- In2ZnAg4Ca in R-3m: r2SCAN meta-GGA colour CIELAB (L*) 85, colour CIELAB (a*) 3, colour CIELAB (b*) -3, colour CIELAB (C*) 5
- Na2Pb2(CO3)3 in Amm2: r2SCAN shifted to the HSE06 gap refractive index at 589 nm (along a) 1.84, refractive index at 589 nm (along b) 1.82, refractive index at 589 nm (along c) 1.74
- ScLa2Ge2 in Immm: r2SCAN meta-GGA states at the Fermi level per eV per atom of its element (La 5d) 0.57, states at the Fermi level per eV per atom of its element (La 4f) 0.050, states at the Fermi level per eV per atom of its element (Sc 3d) 0.55, states at the Fermi level per eV per atom of its element (Ge 4s) 0.008, states at the Fermi level per eV per atom of its element (Ge 4p) 0.11
- TiNiTe2 in Pmna: r2SCAN+rVV10 absorption of a small sphere in water (400 to 700 nm) 13 μm²/μm³, absorption of a small sphere in water (700 to 1350 nm) 4.9 μm²/μm³
- Au2CaSrAs2 in P-3m1: r2SCAN meta-GGA reflectance (450 nm) 45 %, reflectance (550 nm) 46 %, reflectance (633 nm) 44 %, reflectance (650 nm) 43 %
- AuRb4I2Br in P2/m: r2SCAN+rVV10 formation energy -1.38 eV per atom
- AgFr5Sb2 in R-3m: HSE06 hybrid DFT calculated band gap 0.83 eV
- AgNi2Sc3 in P4/mmm: r2SCAN meta-GGA absorption of a small sphere in water (400 to 700 nm) 22 μm²/μm³, absorption of a small sphere in water (700 to 1350 nm) 8.9 μm²/μm³
- Os4CeB4 in P42/n: r2SCAN meta-GGA bulk over shear modulus 2.06, longitudinal sound speed 5.71 km/s, transverse sound speed 3.10 km/s, mean sound speed 3.46 km/s, Debye temperature 442 K, minimum lattice thermal conductivity 1.2 W/(m K)
- BaSbTe2F in P4/nmm: r2SCAN + SOC valence spin splitting 0.00 meV, valence spin splitting coefficient α 0.00 eV Å, conduction spin splitting 0.00 meV, conduction spin splitting coefficient α 0.00 eV Å
- MgBaB12 in Fm-3m: r2SCAN meta-GGA calculated band gap 0.37 eV
- Cd3CuRb4F12 in I4/mmm: r2SCAN+U other spins edge below the valence band top 0.37 eV, other spins edge above the conduction band bottom 0.97 eV
- OsBiSe in P21/c: r2SCAN shifted to the HSE06 gap refractive index at 589 nm (along b) 4.62, refractive index at 589 nm (at 44° from a) 4.70, refractive index at 589 nm (at 20° from c) 5.53
- Pt9TiMg2 in P4/mmm: r2SCAN meta-GGA mean Bader basin volume (Mg) 4.9 Å³, mean Bader basin volume (Ti) 8.6 Å³, mean Bader basin volume (Pt) 18.1 Å³
- InRh2Ba3 in P21/c: r2SCAN meta-GGA electrons per atom (filled shells, In 5p) 2.4, band centre from the Fermi level (filled shells, In 5p) -1.83 eV
- Zr2Rb3P5S18 in Cc: r2SCAN+rVV10 formation energy -0.92 eV per atom
- Be3YAs3 in R-3: r2SCAN + SOC valence split off energy 0.33 eV, valence spin splitting 0.00 meV, valence spin splitting coefficient α 0.00 eV Å, conduction spin splitting 0.00 meV, conduction spin splitting coefficient α 0.00 eV Å
- SmY3V4O16 in C222: r2SCAN shifted to the HSE06 gap refractive index at 589 nm (along a) 2.19, refractive index at 589 nm (along b) 2.01, refractive index at 589 nm (along c) 2.01
- La8CuSi2 in C2/m: r2SCAN meta-GGA (remark: metallic, and in good metals electrons carry most of the heat) bulk over shear modulus 2.17, longitudinal sound speed 3.10 km/s, transverse sound speed 1.66 km/s, mean sound speed 1.85 km/s, Debye temperature 178 K, minimum lattice thermal conductivity 0.37 W/(m K)
- C10H4Cl5NO2S in P-1: r2SCAN+rVV10 shifted to the HSE06 gap refractive index at long wavelengths 1.87, electronic permittivity 3.50, refractive index at 589 nm 1.95, birefringence at long wavelengths 0.284, birefringence at 589 nm 0.372, Abbe number 14
- bcc cesium: r2SCAN meta-GGA elastic constant (C11) 2.2 GPa, elastic constant (C12) 1.7 GPa, elastic constant (C44) 1.2 GPa [experiment: C11 = 2.6 GPa (bcc, C' extrapolated to 4.2 K from 63-78 K data), C12 = 2.06 GPa (cubic, single crystal, 78 K), C44 = 1.48 GPa (bcc, single crystal, 78 K)]
- SbTeAt in P3m1: HSE06 hybrid DFT calculated band gap 1.00 eV
- BiAgSeF2 in Cmcm: r2SCAN meta-GGA electron density of states mass 0.54 m_e, effective density of conduction states at 300 K 9.8e+18 per cm³, distance to the next conduction band 0.18 eV, hole mass 0.62 m_e, hole density of states mass 0.83 m_e, effective density of valence states at 300 K 1.9e+19 per cm³
- CuPN2 in I-42d: HSE06 hybrid DFT calculated least direct gap 3.66 eV, calculated band gap with spin-orbit coupling 3.28 eV